Calculated properties

Experiment gives Al2S3 (P61) a band gap of 4.1 eV. HSE12+SOC gives Al2S3 (aluminum sulfide) [R-3, no. 148] a calculated smallest direct gap of 3.693 eV. r2SCAN predicts that Zr2Au3 intermetallic [P4/nmm, no. 129] has a volume of 19 Å³ per atom. HSE06 predicts that BaSrCuAg intermetallic [F-43m, no. 216] has an energy of formation of -0.1 eV per atom. PET-OMAD-S (machine-learned potential) predicts that FeCoAl2 intermetallic [Fm-3m, no. 225] has a longitudinal speed of sound in a polycrystal of 7.401 km/s, a transverse speed of sound in a polycrystal of 4.337 km/s and an elastic Debye temperature of 637.8 K. r2SCAN gives Zr8Sn3Ge (zirconium tin germanide) [P422, no. 89] a density of states within about 0.4 eV of the Fermi level of 0.520 states/eV per atom. Experiment gives unstrained MgSe (phase not stated) a refractive index of 2.42 (at 589 nm). Experiment gives unstrained MgSe (rock salt, Fm-3m) an electronic permittivity of 5.9. PBEsol predicts that zinc-blende MgSe ((111) in-plane biaxial strain of +2.4%) has a lowest optical phonon at the zone centre (negative if imaginary) of 257.9 cm⁻¹, a mean electronic relative permittivity of 4.755, a long-wavelength refractive index (mean over directions) of 2.180 and a birefringence (extraordinary less ordinary index) of -0.007. MACE-MPA-0 (machine-learned potential) gives Sr4In6O12Te [I-43m, no. 217] a volume of 24 Å³ per atom. PET-OMat-S (machine-learned potential) gives LaPd5Al2 [I4/mmm] an elastic constant C44 of 45.39 GPa, a Poisson's ratio (Hill average) of 0.347, a longitudinal speed of sound in a polycrystal of 4.365 km/s, a transverse speed of sound in a polycrystal of 2.115 km/s and an elastic Debye temperature of 275.9 K. LDA gives Hf2NbSi (hafnium niobium silicide) [P4/mmm, no. 123] a density of states within about 0.2 eV of the Fermi level of 0.719 states/eV per atom and a mean Fermi velocity of 3.693 10⁵ m/s. PBEsol predicts that W2Ru2CN [Imm2, no. 44] (in the Ti2Ru2CN lattice) has a density of states within about 0.2 eV of the Fermi level of 0.614 states/eV per atom, a Drude plasma energy (mean over directions) of 3.671 eV and a resistivity times mean free path, ρλ (mean over directions) of 13.73 10⁻¹⁶ Ω m². LDA gives TaBrCl [P3m1, no. 156] (remark: doubtful: the cells may be in different spin or electronic states, so their differences needn't come from the stated change) a lowest optical phonon at the zone centre (negative if imaginary) of 145.6 cm⁻¹. PBE0 gives Be2ZnSSe2 [Cmc21] a calculated band gap of 4.9 eV.